Simulation summary

Zn7Se6Te (R3m, no. 160) by SCAN+rVV10 (remark: doubtful: it includes the strain energy of another functional's geometry) -> enthalpy of formation -0.70 eV/atom
Au2HgSiSeTe3 (P1) by DFT (PBEsol) -> enthalpy of formation -0.02 eV/atom
HfWZr2Si4 (Pmm2) by HSE06 hybrid DFT -> enthalpy of formation -0.37 eV/atom
GaBSi4Sb2 (I-4, no. 82) by PET-MAD-S 1.6 (machine-learned potential) -> enthalpy of formation 0.13 eV/atom
W2HfN (P4/nmm, no. 129) by HSE06 hybrid DFT -> enthalpy of formation -0.82 eV/atom
ordered SrTe0.5Se0.5S (Pm, no. 6) by MS-PBEl (remark: doubtful: it includes the strain energy of another functional's geometry) -> enthalpy of formation -1.25 eV/atom
WTa6Si (Pm-3, no. 200) by optB88-vdW -> enthalpy of formation -0.10 eV/atom
NaAgZn2F6 (P4/mmm) by rSCAN (remark: doubtful: it includes the strain energy of another functional's geometry) -> enthalpy of formation -2.34 eV/atom
ordered AgInS1.5Te0.5 (C2, no. 5) by DFT-LDA (remark: doubtful: it includes the strain energy of another functional's geometry) -> enthalpy of formation -0.39 eV/atom
W6TaHf2 (C2/m, no. 12) by r2SCAN meta-GGA -> enthalpy of formation 0.05 eV/atom
GaBa2O3Br (P4/nmm, no. 129) by HSE06 hybrid DFT (remark: doubtful: it includes the strain energy of another functional's geometry) -> enthalpy of formation -2.44 eV/atom
Sn3Cu4Au2 (C2/m, no. 12) by r2SCAN meta-GGA (remark: doubtful: it includes the strain energy of another functional's geometry) -> enthalpy of formation 0.02 eV/atom
Ga2ZnRh2La3 (Ima2, no. 46) by DFT (PBEsol) -> enthalpy of formation -0.58 eV/atom
FeCsSb (P4/nmm, no. 129) by DFT-LDA (remark: doubtful: it includes the strain energy of another functional's geometry) -> enthalpy of formation -0.06 eV/atom
Ta2MoWS8 (Pmm2) by HSE06+D3(BJ) (remark: doubtful: it includes the strain energy of another functional's geometry) -> enthalpy of formation -1.13 eV/atom
Co3Ru2Si10 (R-3m, no. 166) by LAK (remark: doubtful: it includes the strain energy of another functional's geometry) -> enthalpy of formation -0.17 eV/atom
Mn2HgGeO6 (R3, no. 146) by HSE06 hybrid DFT (remark: doubtful: it includes the strain energy of another functional's geometry) -> enthalpy of formation -1.45 eV/atom
Ni7Mo (Fm-3m, no. 225) by r2SCAN meta-GGA -> enthalpy of formation 0.08 eV/atom
RbK2Yb3S6 (C2/m) by r2SCAN meta-GGA (remark: doubtful) -> enthalpy of formation -1.88 eV/atom
La2LuYO6 (P-3m1, no. 164) by r2SCAN meta-GGA -> enthalpy of formation -3.54 eV/atom
MnFe (Pmma) by RPA@r2SCAN (remark: doubtful: it includes the strain energy of another functional's geometry) -> enthalpy of formation 0.09 eV/atom
Mo2WSiN2 (P4mm, no. 99) by LAK (remark: doubtful: it includes the strain energy of another functional's geometry) -> enthalpy of formation -0.07 eV/atom
SnTaHfSe6 (P3m1, no. 156) by rev-vdW-DF2 -> enthalpy of formation -0.79 eV/atom
Mn8N (Fm-3m, no. 225) by DFT (PBEsol) (remark: doubtful) -> enthalpy of formation -0.20 eV/atom